DFT results

r2SCAN+D3(BJ) predicts that orthorhombic AsNO [I2₁2₁2₁, No. 24] (on the lattice of PNO) has a directionally averaged hole effective mass (harmonic mean) of 1.727 m0.

PBEsol predicts that tetragonal GeO₄Ti [I4̄, No. 82] (+1.5% biaxial strain in the (001) plane, other dimensions held) (remark: doubtful) has a directionally averaged hole effective mass (harmonic mean) of 3.047 m0.

N12 predicts that 8H-SZn has a directionally averaged hole effective mass (harmonic mean) of 0.454 m0. As measured, SZn (phase not stated) has a hole mass of 0.57 m_e (weighted average).

HSE06 predicts that trigonal H₆NiPdRb₂ [P3̄m1, No. 164] (remark: doubtful) has a directionally averaged hole effective mass (harmonic mean) of 0.438 m0.

LDA predicts that triclinic C₃₂H₃₀O₈S₂ [P1̄, No. 2] (at 1 GPa) has a directionally averaged hole effective mass (harmonic mean) of 5.016 m0.

r2SCAN gives AgZnInTe3 [Cm] (remark: doubtful) a directionally averaged hole effective mass (harmonic mean) of 0.185 m0.

rVV10 gives rhombohedral CTe₂ [R3̄m, No. 166] a directionally averaged hole effective mass (harmonic mean) of 0.324 m0, an elastic constant C11 of 13.34 GPa, an elastic constant C12 of 9.75 GPa, an elastic constant C13 of 1.93 GPa and an elastic constant C33 of 38.90 GPa.

rev-vdW-DF2 predicts that tetragonal Cu₂MgSe₄Si [I4̄2m, No. 121] has a directionally averaged hole effective mass (harmonic mean) of 0.305 m0.

AK13 gives tetragonal ordered PbS₀.₄Se₀.₂Te₀.₄ [I4mm, No. 107] (+1% biaxial strain in the (110) plane) a directionally averaged hole effective mass (harmonic mean) of 0.293 m0.

r2SCAN gives rhombohedral Hg₂Se₇Zn₅ [R3m, No. 160] a directionally averaged hole effective mass (harmonic mean) of 0.245 m0.

rVV10 gives triclinic C₅H₇N₁₁O₆ [P1̄, No. 2] (at 0.5 GPa) (remark: doubtful) a directionally averaged hole effective mass (harmonic mean) of 4.612 m0.

PBEsol predicts that tetragonal Cd₂CuGaS₄ [I4̄2m, No. 121] has a directionally averaged hole effective mass (harmonic mean) of 0.391 m0.

AM05 gives tetragonal ordered PbMo₀.₅W₀.₅O₄ [I4̄, No. 82] a directionally averaged hole effective mass (harmonic mean) of 1.500 m0.

AM05+U predicts that tetragonal ordered CaZr₀.₅Ti₀.₅O₃ [P4/mmm, No. 123] (remark: doubtful) has a directionally averaged hole effective mass (harmonic mean) of 1.459 m0.

SCAN+rVV10 gives monoclinic C₂N₄O₄S₃ [C2/c, No. 15] a directionally averaged hole effective mass (harmonic mean) of 5.314 m0.

r2SCAN+rVV10 predicts that orthorhombic GeO₃Pb [Pmmn, No. 59] (remark: doubtful) has a directionally averaged hole effective mass (harmonic mean) of 1.123 m0.

TM predicts that rhombohedral CaPb₄Te₅ [R3̄m, No. 166] has a directionally averaged hole effective mass (harmonic mean) of 0.173 m0.

r2SCAN predicts that monoclinic AlGa₂N₄Y [C2/m, No. 12] (remark: doubtful) has a directionally averaged hole effective mass (harmonic mean) of 0.605 m0.

HSE06+D3 gives hexagonal AsCl₅ [P6₃/mmc, No. 194] (remark: doubtful) a directionally averaged hole effective mass (harmonic mean) of 4.313 m0.

r2SCAN+rVV10 gives monoclinic Br₃CdLi [C2/m, No. 12] a directionally averaged hole effective mass (harmonic mean) of 1.065 m0.

LDA predicts that monoclinic O₈Pb₃Sb₂ [C2/m, No. 12] has a directionally averaged hole effective mass (harmonic mean) of 1.327 m0.

PBEsol predicts that orthorhombic HfPb₂S₄ [Pbam, No. 55] has a directionally averaged hole effective mass (harmonic mean) of 0.255 m0, a G_VRH of 19.08 GPa, a Young's modulus (Voigt–Reuss–Hill average) of 50.53 GPa, a polycrystalline Poisson's ratio ν (Hill average) of 0.324 and a longitudinal sound speed in the polycrystalline material of 3.200 km s⁻¹.

PBEsol predicts that Ag2Al2STe3 [Pc] (P1 order with 42% unlike pairs) has a directionally averaged hole effective mass (harmonic mean) of 0.268 m0 and an energy relative to the C2 ordering of 7.909 meV/atom.

PBEsol gives kesterite-type Cu₂S₄SnZn (at 8 GPa) a directionally averaged hole effective mass (harmonic mean) of 0.234 m0.